r²SCAN gives SnHfSiGeO7 in P1 an average electron effective mass of 1.30 mₑ. r²SCAN predicts that Mg3ZnSe4 in P-43m has an average electron effective mass of 0.20 mₑ. PBEsol gives TeSeO₄ in C222₁, #20 an average electron effective mass of 0.92 mₑ. r²SCAN predicts that Al₃P₂As in Imm2, #44 (remark: doubtful) has an average electron effective mass of 0.32 mₑ.